Simulation summary

Q: What does rev-vdW-DF2 give for the (1 0 0) surface of GaGe2MgSr in #119 (4.3 Å thick film) (remark: doubtful: it includes the strain energy of another functional's geometry)?
A: The surface energy is 0.8 J/m2.